DFT results

Compound, Symmetry, System, Theory, Result, expt.
Y₆C₂N, C2/m, NSP calculation, r²SCAN, density 4.72 g/cc; E_coh 5.66 eV atom⁻¹; D(E_F) 0.667 per eV per atom, -
MgB₂C₂, Cmce, -, r2SCAN+rVV10, density 2.45 g/cc; E_hull (compound itself excluded from the hull) -115 meV per atom; E_coh 6.19 eV atom⁻¹, -
beta-LiAsSe₂, -, -, r²SCAN, density 4.37 g/cc; E_hull (compound itself excluded from the hull) -14 meV per atom; E_coh 3.01 eV atom⁻¹, -
GeP, P6₃/mmc, -, r²SCAN, density 3.72 g/cc; E_hull (compound itself excluded from the hull) 6 meV per atom; E_coh 3.65 eV atom⁻¹, "GeP (tetragonal high-pressure phase (distorted NaCl), quenched, I4mm): density = 4.9 g/cm³ (X-ray density)"
3R-NbSe₂, -, -, r2SCAN+rVV10, density 6.16 g/cc; E_hull (compound itself excluded from the hull) -48 meV per atom; E_coh 5.04 eV atom⁻¹; D(E_F) 0.36 per eV per atom, "NbSe2 (hexagonal, high-temperature form): density = 6.46 g/cm³"
Y3Pd2Au3, P4/mmm, -, r²SCAN, density 10.71 g/cc; E_hull (compound itself excluded from the hull) 52 meV per atom; E_coh 4.73 eV atom⁻¹; D(E_F) 0.47 per eV per atom, -
K₂SnTe₅, I4/mcm, -, r2SCAN+rVV10, density 5.03 g/cc; E_hull (compound itself excluded from the hull) -20 meV per atom; E_coh 2.88 eV atom⁻¹, "density = 5.02 g/cm³ (tetragonal, X-ray density)"
Rh₃Sn, P6₃/mmc, -, r²SCAN, density 11.74 g/cc; E_hull (compound itself excluded from the hull) 21 meV per atom; E_coh 5.16 eV atom⁻¹; D(E_F) 0.79 per eV per atom, -
CdGa₄As₄S, R3m, -, r²SCAN, density 5.17 g/cc; E_hull (compound itself excluded from the hull) 7 meV per atom; E_coh 3.20 eV atom⁻¹, -
YMoN₃, C2/c, -, r²SCAN, density 5.06 g/cc; E_hull (compound itself excluded from the hull) -63 meV per atom; E_coh 5.94 eV atom⁻¹, -
SrTi2Nb2O6, P4/mmm, -, r2SCAN+U, density 5.74 g/cc; E_hull (compound itself excluded from the hull) 51 meV per atom; D(E_F) 0.15 per eV per atom, -
rhombohedral Bi₂Te₃, R3̄m, -, r2SCAN+D4, density 7.51 g/cc, density = 7.73 g/cm³ (tetradymite)
Cu₂PtGa, P4/mmm, -, r²SCAN, density 12.38 g/cc; E_hull (compound itself excluded from the hull) 19 meV per atom; E_coh 4.41 eV atom⁻¹; D(E_F) 0.42 per eV per atom, -
Y₃GaS₆, Cmc2₁, -, r²SCAN, density 3.83 g/cc; E_hull (compound itself excluded from the hull) -8 meV per atom; E_coh 5.31 eV atom⁻¹, -
SrCaAl₄O₈, P2₁, -, r²SCAN, density 3.23 g/cc; E_hull (compound itself excluded from the hull) 13 meV per atom; E_coh 6.24 eV atom⁻¹, -
AgInSeS, I2₁2₁2₁, -, r2SCAN+rVV10, density 5.37 g/cc; E_hull (compound itself excluded from the hull) 5 meV per atom; E_coh 3.42 eV atom⁻¹, -
Rh₅Si₃, Pbam, -, r²SCAN, density 9.41 g/cc; E_coh 5.93 eV atom⁻¹; D(E_F) 0.51 per eV per atom, density = 9.47 g/cm³ (Rh5Ge3 type)
NaZr₃N₄, Cmmm, -, r²SCAN, density 6.03 g/cc; E_hull (compound itself excluded from the hull) 33 meV per atom; E_coh 6.32 eV atom⁻¹; D(E_F) 0.15 per eV per atom, -
Nb₃Mo, Fm3̄m, -, r²SCAN, density 9.00 g/cc; E_hull (compound itself excluded from the hull) 19 meV per atom; E_coh 6.26 eV atom⁻¹; D(E_F) 1.08 per eV per atom, -
MoRu₂, C2/m, -, r²SCAN, density 11.62 g/cc; E_hull (compound itself excluded from the hull) 53 meV per atom; E_coh 6.07 eV atom⁻¹; D(E_F) 0.75 per eV per atom, -
L12 ScPt₃, Pm3̄m, -, GGA-PBEsol, density 16.96 g/cc; E_hull (compound itself excluded from the hull) -137 meV per atom; D(E_F) 0.73 per eV per atom, -
V₃Ni₄As₄, Pm, -, r²SCAN, density 7.42 g/cc; E_hull (compound itself excluded from the hull) -5 meV per atom; E_coh 4.49 eV atom⁻¹; D(E_F) 0.45 per eV per atom, -
211 MAX phase Ta₂AlC, -, -, GGA-PBEsol, density 11.79 g/cc; E_hull (compound itself excluded from the hull) -11 meV per atom; D(E_F) 0.35 per eV per atom, density = 11.82 g/cm³ (theoretical density from lattice parameters)
La₃B₂N₅, P2₁/c, -, r²SCAN, density 6.16 g/cc; E_hull (compound itself excluded from the hull) -15 meV per atom; E_coh 6.39 eV atom⁻¹, La3B2N5 (monoclinic): density = 6.162 g/cm³ (X-ray density)
Ti₅AgSn₃, P6₃/mcm, -, r2SCAN+rVV10, density 7.09 g/cc; E_hull (compound itself excluded from the hull) 18 meV per atom; E_coh 4.60 eV atom⁻¹; D(E_F) 0.62 per eV per atom, -
Ca₈Ge₇MoO₂₄, P1̄, -, r2SCANh, density 5.18 g/cc; E_hull (compound itself excluded from the hull) 75 meV per atom, -
SbSe2, R-3m, -, r2SCAN+D4, density 5.88 g/cc; E_hull (compound itself excluded from the hull) 48 meV per atom; D(E_F) 0.43 per eV per atom, -
AgCuHgSiS₄, I4̄, -, r²SCAN, density 5.31 g/cc; E_hull (compound itself excluded from the hull) 7 meV per atom; E_coh 3.41 eV atom⁻¹, -
Ag2SiSe3, Cmc21, -, r²SCAN, density 5.38 g/cc; E_hull (compound itself excluded from the hull) 33 meV per atom; E_coh 3.32 eV atom⁻¹, -
Ni₂V₄O₉, P3̄c1, -, r2SCAN+rVV10, density 5.36 g/cc; E_hull (compound itself excluded from the hull) 13 meV per atom; E_coh 5.99 eV atom⁻¹, -
TbPd₂Sn, Fm3̄m, -, r²SCAN, density 10.55 g/cc; E_hull (compound itself excluded from the hull) 23 meV per atom; D(E_F) 0.48 per eV per atom, -
Ra₃Sc₄O₉, R3̄m, -, r²SCAN, density 7.00 g/cc; E_hull (compound itself excluded from the hull) -22 meV per atom; E_coh 6.32 eV atom⁻¹, -